{"compound": "MoCl dissociation (MoCl* → Mo* + Cl*) on Mo3Si(110), Si terminated, at an Si precoverage of 5.9 per nm²", "system": "1.35 nm² cell", "method": "rev-vdW-DF2", "remark": "the surface itself rearranges", "Mo-Cl distance in the transition state (breaking bond) [Å]": 3.05, "magnitude of the transition state's imaginary frequency (rigid slab) [cm-1]": 69, "net Bader charge on the adsorbate in the transition state [e]": -0.49, "zero-point correction to the forward barrier [eV]": 0.00}
{"compound": "the reaction MoCl5* → MoCl4* + Cl* on Si-terminated tetragonal MoSi2(112) precovered with 4.8 Cl per nm²", "system": "1.24 nm² cell", "method": "rev-vdW-DF2", "remark": "the surface itself rearranges; the layer rearranges into a higher form than its reference, and a lower one may exist", "Mo-Cl distance in the transition state (breaking bond) [Å]": 2.88, "magnitude of the transition state's imaginary frequency (rigid slab) [cm-1]": 114, "net Bader charge on the adsorbate in the transition state [e]": -1.40, "zero-point correction to the forward barrier [eV]": -0.02}